BeZn3S4 [P-43m], Cd substituting for Zn, 1 in 12 by SCAN0 -> calculated widest gap near the Fermi level 4.805 eV, calculated gap between filled and empty levels 4.805 eV
tetragonal EuCrO₄ [I4₁/amd], (100)-oriented surface, 7.3 Å film by r²SCAN -> work function 4.77 eV
Ti6Al2O [Fm-3m], Mo substituting for Ti, 1 in 24 by HSE (remark: doubtful: it includes the strain energy of another functional's geometry) -> substitution energy 0.92 eV
orthorhombic LaPtAl [Pnma], (001)-oriented surface, 7.8 Å film by MS-PBEl (remark: doubtful: it includes the strain energy of another functional's geometry) -> surface energy 1.23 J/m2
rhombohedral Ti₂PSe₂ [R3̄m] by r²SCAN+rVV10 (remark: doubtful: it includes the strain energy of another functional's geometry) -> formation energy -1.30 eV/atom
orthorhombic YPd₃Au₄ [Immm] by GGA-PBEsol -> density of states within about 0.2 eV of the Fermi level 0.411 states/eV per atom, shear modulus (Hill average) 41.80 GPa, Young's modulus (Hill average) 115.3 GPa, Poisson's ratio (Hill average) 0.380, longitudinal speed of sound in a polycrystal 3.826 km/s, transverse speed of sound in a polycrystal 1.686 km/s
CrB-type ScSi [Cmcm], (100) surface, 4.0 Å film by HSE -> work function 4.14 eV
triclinic Hf₄S₄SeTe₃ [P1] by r²SCAN+D3(BJ) (remark: doubtful: the average over energy may be far from the value at the Fermi level itself, and can even change the other way) -> density of states within about 0.4 eV of the Fermi level 0.157 states/eV per atom
Cd2SnO4 [Pbam], Ge substituting for Sn, 1 in 4 by BEEF-vdW (remark: doubtful: it includes the strain energy of another functional's geometry) -> substitution energy 0.42 eV
rhombohedral Sc₆ReO₁₂ [R3̄], neutral helium interstitial, 38-atom cell by MVS -> net spin moment of the cell 1.998 μB, largest spin moment on one atom 0.758 μB
SnSi8C [Cm], (010) surface, 5.6 Å film by DFT-LDA (remark: doubtful: it includes the strain energy of another functional's geometry) -> surface energy 1.33 J/m2
trigonal BaCa₂MgSi₂O₈ [P3̄], gallium-for-silicon substitution, 1 in 6 by GGA-PBEsol -> substitution energy 6.09 eV
orthorhombic ZrMo₃S₈ [Imm2], phosphorus-for-sulfur substitution (site 2 of 4), 1 in 16 by DFT-LDA -> density of states within about 0.4 eV of the Fermi level 0.373 states/eV per atom
monoclinic Ag₄Zn₂Ga₅ [C2/m], (001)-oriented surface, 12.6 Å film by DFT-LDA -> density of states within about 0.2 eV of the Fermi level 0.314 states/eV per atom
rhombohedral Mg₃TiRh₄ [R3̄m], (112̄0)-oriented surface, 10.9 Å film by r²SCAN+D3(BJ) -> density of states within about 0.2 eV of the Fermi level 0.452 states/eV per atom
orthorhombic Co₂Pd₆Ni [Fmmm] by GGA-PBEsol -> lattice constant a 3.802 Å, lattice constant b 11.06 Å, lattice constant c 11.42 Å, density 11.28 g/cm³, mean distance to the nearest neighbour 2.557 Å, shortest distance between two atoms 2.550 Å